First-principles data

Within HSE06 ΔSCF on r2SCAN+rVV10 geometries, a surface P atom (bonded to 3 In, and to Ti of the adsorbate; 0.3 Å below the adsorbate-free surface's top heavy atom) beside the adsorbed product of the step TiCl4 → TiCl3* + Cl* on clean InP(110) slab (0.68 nm⁻² coverage) (remark: its lab check passed, but had no case like this; the product may have lower forms) is found to have a P 2p3/2 binding energy (referenced to the vacuum level of the adsorbate-free surface, calibrated to one measured line) of 133.75 eV and a P 2p3/2 relative binding energy (substrate line set to zero) of 0.41 eV.
Within r2SCAN ΔSCF on r2SCAN+rVV10 geometries, a P atom (bonded to 3 O and C) of intact adsorbed BuPO3H2 on amorphous Al2O3 with 7.2 OH groups/nm² (0.45 nm⁻² coverage) (remark: its lab check passed, but had no case like this; one small patch, and a learned potential made the glass; the surface is metastable, as it has a lower form) is found to have a P 2p3/2 binding energy (referenced to the vacuum level of the adsorbate-free surface, calibrated to one measured line) of 139.19 eV.